Simulation summary

formula; symmetry; functional; result
CsSn15Te15I; P1; r²SCAN; volume per atom 34.6 Å3/atom
Pd4Pt2Au3Bi; I4/mmm; r2SCAN+rVV10; incompressibility 181 GPa
CsCl-type RbBr; -; r2SCAN+rVV10; net magnetic moment μ 0.00 Bohr magnetons per atom
CsCdAs; P63/mmc; r²SCAN; optical dielectric constant calculated with r2SCAN 12.66
CsRhPd3Te2; Amm2, no. 38; r²SCAN; formation energy -0.41 eV/atom
Rb5Sc5In8O21; P1; r2SCANh; net magnetic moment μ 0.00 Bohr magnetons per atom
VNi20Sn2B6; Fm-3m, no. 225; r²SCAN; "elastic shear modulus 85 GPa; elastic modulus 226 GPa"
CdIn2GeN4; I-4; r2SCAN+rVV10; calculated band gap 0.26 eV